First-principles data

Calculations on Al(CH3)ClI adspecies on the Al termination of Al3Ti(110) with rev-vdW-DF2 (remark: some starts fell apart, so it may be short-lived) yield an intra-adsorbate Al–Cl bond length of 2.43 Å and an intra-adsorbate Al–I bond length of 2.92 Å.
With r²SCAN, we obtain for an As interstitial in cubic gallium arsenide (defect charge of +1) (remark: such values missed their lab check; one k-point can split like atoms by about 0.3 eV) an As 3d E_B(defective) − E_B(pristine) in the initial-state picture for an atom 0.0 Å from the defect centre of 0.42 eV, an As 3d binding-energy shift from the defect-free crystal in the initial-state approximation (average of 2 atoms 2.4 Å from the defect center) of 0.54 eV, an As 3d E_B(defective) − E_B(pristine) in the initial-state picture for an atom 3.3 Å from the defect centre of 0.19 eV, an As 3d E_B(defective) − E_B(pristine) in the initial-state picture for an atom 3.4 Å from the defect centre of 0.20 eV, an As 3d binding-energy shift from the defect-free crystal in the initial-state approximation (average of 2 atoms 3.7 Å from the defect center) of 0.24 eV and an As 3d E_B(defective) − E_B(pristine) in the initial-state picture for an atom 4.2 Å from the defect centre of 0.40 eV.
Calculations on interstitial B at the Σ5 (210)[001] symmetric tilt grain boundary in fluorite NiSi2 (one solute atom per 1.30 nm²) with PBEsol (remark: not checked against measurements; the fracture surfaces are metastable; the cut leaves faces that lie above the crystal's plain ones) yield a Rice-Wang ΔW_sep per solute, most favorable free-surface site on either side of the fracture (< 0 embrittling) of 0.35 eV.
Calculations on SiMe3Cl adsorbed on chlorinated rutile TiO2(110), with 2.6 terminal Cl and 2.6 bridging Cl per nm² (undissociated, 0.87 molecules/nm²) with RPBE-D3//r²SCAN+rVV10 (remark: not checked against measurements; depends on the slab's thickness) yield an adsorption energy, defined as E(adsorbate/surface) − E(surface) − E(free adsorbate) of -0.65 eV.
Calculations on an O atom (bonded to 1 Ga and 3 Zn; 3.11 Å from the defect) at an O vacancy holding one H (charge +1; as H on metal; the missing O was bonded to 1 In, 1 Ga and 2 Zn; nearest metals Zn at 1.9 Å, Zn at 2.0 Å, Ga at 2.9 Å, Ga at 3.0 Å and In at 3.7 Å) in amorphous In-Ga-Zn oxide (In:Ga:Zn = 4:2:3) with LAK on r²SCAN geometries (remark: such values missed their lab check; a learned potential made the glass; includes a lasting rearrangement of the glass) yield an oxygen-17 quadrupolar coupling C_Q of 4.65 MHz.
Calculations on an O atom (neighbours In at 2.00 Å (which has 4 O), In at 2.04 Å (5 O)) in a-In-Ga-O (cation ratio In:Ga = 1:1) (defect-free, melt-quenched sample 4, broadened by 1 eV, energy scale aligned to the experimental peak of ZnO) with LAK with a full core hole on r²SCAN geometries (remark: such values missed their lab check; a learned potential made the glass) yield an O K-edge XAS peak position (5th of 5 peaks) of 545.1 eV.
Calculations on an isolated H adatom on Cu(100) with RPBE (remark: not checked against measurements) yield an energy change on adsorbing an isolated atom on the surface (negative if bound) of -2.277 eV.
Calculations on TaNiB (Cmcm) (r2SCAN structure, axes c < a < b) with HSE06 yield a specific Sharvin conductance, (001) plane of 0.442 ×10¹⁵ S/m², a specific Sharvin conductance, (100) plane of 0.477 ×10¹⁵ S/m², a specific Sharvin conductance, (010) plane of 0.231 ×10¹⁵ S/m², a specific Sharvin conductance, (110) plane of 0.470 ×10¹⁵ S/m², a specific Sharvin conductance, (101) plane of 0.455 ×10¹⁵ S/m² and a specific Sharvin conductance, (011) plane of 0.432 ×10¹⁵ S/m².
With PBEsol Born charges, we obtain for the cell's unreacted O-H bonds (2, held in place) around the step O-H* + SiH3(NiPr2) → O-SiH3* + HNiPr2 on amorphous SiO2 with 4.1 OH per nm² (1.5 nm² cell) (remark: not checked against measurements; one small patch, and a learned potential made the glass; the product may have lower forms; rough, from few k-points) a post-reaction IR intensity summed over their stretching modes, with the field perpendicular to the surface of 15 km/mol.
With scalar-relativistic r²SCAN, we obtain for a single gas-phase pair of neutral La and Hg atoms (spin-polarized (unrestricted), lowest state found) a twice the total spin projection (2S_z) at 1.6 Å of 1, a twice the total spin projection (2S_z) at 1.8 Å of 3, a twice the total spin projection (2S_z) at 2 Å of 3, a twice the total spin projection (2S_z) at 2.2 Å of 3, a twice the total spin projection (2S_z) at 2.4 Å of 3 and a twice the total spin projection (2S_z) at 2.6 Å of 3.
Calculations on the reaction Ru(C5H5)* + H2 → RuH(C5H5)* + H* (with that H on an atom that held the fragment) on amorphous HfO2 with 6.7 OH per nm², carrying the product of O-H* + RuCp2 → O-Ru(C5H5)* + CpH (supercell area of 1.19 nm²) with ωB97M-V//r²SCAN+rVV10 (remark: not checked against measurements; one patch of a glass that a learned potential made) yield a transition-state level, with the zero of energy at the separated reactants of 0.57 eV and a reaction energy from the separated reactants to the adsorbed products of 0.45 eV.
Calculations on an F atom (bonded to W; F-W 1.82 Å; one of 2 alike) of intact adsorbed WF6 on clean AlN(10-10) (at a coverage of 1.08/nm²) with PBEsol ΔSCF on r²SCAN+rVV10 geometries (remark: its lab check passed, but had no case like this; partly dissociated, with a bond stretched by over 18%; at best metastable, as a reacted form is lower; less sure, as electrons probably drifted into a level that the hole pulls down) yield a F 1s BE (vs. E_vac of the adsorbate-free surface, one-point calibration to experiment) of 691.00 eV.
Calculations on a single gas-phase pair of neutral Kr and Tc atoms (lowest electronic state found, relative to the separated-atom limit) with scalar-relativistic r²SCAN (remark: not checked against measurements; r2SCAN's free Tc atom has a configuration that isn't the lowest in CCSD(T)) yield a pair interaction energy at an interatomic distance of 2.8 Å of 0.184 eV and a pair interaction energy at an interatomic distance of 3 Å of 0.079 eV.
With HSE06, we obtain for Nd-substituted wurtzite GaN (16.7% cation-site substitution) (zero stress, one Ga40Nd8N48 special quasirandom structure (SQS)) (remark: not checked against measurements) a squared thickness-mode coupling factor k_t² of 3.1 %.
With LAK on r²SCAN geometries, we obtain for a Zn atom (bonded to 3 O and 1 H; to 4 O without the defect; 1.67 Å from the defect) at an O vacancy holding one H (charge -1; as H on metal; the missing O was bonded to 1 In and 2 Zn; nearest metals Zn at 1.9 Å, Zn at 2.3 Å, Zn at 2.9 Å, In at 2.9 Å and Zn at 3.3 Å) in amorphous mixed oxide of indium, gallium and zinc in the atomic proportions 1:1:2 (remark: such values missed their lab check; a learned potential made the glass; it may ionize in a larger cell; metals trap two of the electrons, and in HSE06 such forms are almost never as stable as charge +1; includes a lasting rearrangement of the glass) a QCC C_Q for Zn-67 of 17.7 MHz.
Calculations on Si(OEt)4 adsorbed on bare Si(100), with buckled dimers (p(2×2)) (coverage 0.85 per nm², reacted: split into SiC6H15O3 (on Si) and C2H5O (on Si), 1 Si-O and 1 C-H bonds opened and 1 Si-H bond formed) with ωB97M-V//r²SCAN+rVV10 (remark: the same calculation in r2SCAN+rVV10 missed its lab check; other products may be lower) yield an adsorption energy of the reacted state relative to the gas-phase molecule (negative if exothermic) of -2.69 eV.
Calculations on an extra Sn atom in amorphous InGaZnO4 (charge +4, mean over cells) with r²SCAN (remark: a learned potential made the glass) yield a Bader charge of Sn at the transition state of migration of 2.48 e, a total magnetic moment at the transition state of migration of 0 μ_B, a d_NN(Sn) at the migration transition state of 1.96 Å and a network deformation energy of the glass in the activated state of the diffusion hop of 9.28 eV.
With r²SCAN, we obtain for substitutional Fe on the B site in c-boron nitride (minimum-energy configuration at every charge state) (remark: not checked against measurements) a defect relaxation volume in charge state +1 at E_F = E_VBM of 7.7 Å^3, a relaxation volume of the defect with charge +1, electron chemical potential at the CBM of 8.2 Å^3, a linear strain dependence of the formation energy under in-plane biaxial tension on (001), defect charge +1, Fermi level pinned at the valence band edge of -295 meV/% and a rate of change of formation energy with axial tensile strain, stress applied along [110] only, charge +1, electron chemical potential at the valence band maximum of -148 meV/%.
Calculations on the reaction NH2N* → NHN* + H* on Ir(111) with optB88-vdW//rev-vdW-DF2 (remark: not checked against measurements) yield a reaction energy at infinite separation of the adsorbed species of -0.04 eV.
With ωB97M-V//ωB97X-D3(BJ), we obtain for gaseous MoCp⁻ (septet, anion of: (cyclopentadienyl)molybdenum) (remark: the quintet is spin-contaminated, so the true gap may differ much) an E_el(quintet) − E_el(septet) of 0.43 eV.
Calculations on substitutional Os on the Ga site in InGaZnO4 (IGZO) (P2/m) (Ga and Zn ordered in rows, charge +3, spin 1, about Cs symmetry, nucleus: Os with 5 O at 1.76 to 2.06 Å, part of the defect and with the most spin) with r²SCAN on HSE06 geometries yield a Voronoi spin population of the atom of 1.159 electrons.
Calculations on a Zn atom (bonded to 5 O; 3.56 Å from the defect) at an O vacancy (charge +2; the missing O was bonded to 1 In, 2 Ga and 1 Zn; nearest metals Ga at 1.9 Å, Ga at 2.2 Å, Zn at 2.3 Å, In at 2.7 Å and Ga at 3.0 Å) in amorphous mixed oxide of indium, gallium and zinc in the atomic proportions 2:3:1 with r²SCAN (remark: such values missed their lab check; a learned potential made the glass) yield a QCC C_Q for Zn-67 of 25.2 MHz and a η_Q of 0.35.
With CCSD(T)//PBE0-D3(BJ), we obtain for the gas-phase reaction Ge(Me-amd)2 + H2O → Ge(OH)(Me-amd) + HMe-amd (Me-amd: N,N'-dimethylacetamidinato) (remark: not checked against measurements; the barrier from the reactants' complex may be much higher) a single-step enthalpy barrier at 298 K from separated reactants of 35.9 kJ mol⁻¹.
Calculations on substitutional P on the Al site in alpha-alumina (charge +1, spin 1/2, about C3 symmetry, nucleus: O with 4 Al at 1.85 to 1.97 Å, 4.88 Å from the atom with the most spin, mean of 3 alike) with r²SCAN on HSE06 geometries (remark: this charge is never the stable one; in a test radical the isotropic part was over 25% off the all-electron value) yield a ¹⁷O Fermi contact term of -4.64 MHz and a ¹⁷O anisotropic hfi parameter (A∥ − a)/2 of -0.98 MHz.